r²SCAN on HSE06 geometries run on beta-Si3N4, interstitial O, spin-1/2 center with charge +1 and roughly C1 symmetry finished: net spin on all the N atoms = 0.77 electrons, net spin on all the O atoms = 0.21 electrons, net spin on all the Si atoms = 0.02 electrons
PBEsol on HSE06 geometries run on wurtzite ZnO [P63mc], N on O's site next to a vacancy of Zn, charge +1, spin 1, about C1 symmetry finished: net spin on all the N atoms = 0.79 electrons, net spin on all the O atoms = 0.98 electrons, net spin on all the Zn atoms = 0.23 electrons
DD-PBE0 on HSE06 geometries run on sinoite (Si2N2O), O monovacancy, +1 charge state, S = 1/2, symmetry close to Cs (remark: this charge is never the stable one) finished: net spin on all the N atoms = 0.33 electrons, net spin on all the O atoms = 0.03 electrons, net spin on all the Si atoms = 0.65 electrons
DFT-HSE06 run on α-quartz SiO2 [P3_221, no. 154], interstitial N, spin-1/2 center with charge -2 and roughly C1 symmetry (remark: this charge is never the stable one) finished: net spin on all the N atoms = 0.72 electrons, net spin on all the O atoms = 0.29 electrons, net spin on all the Si atoms = 0.00 electrons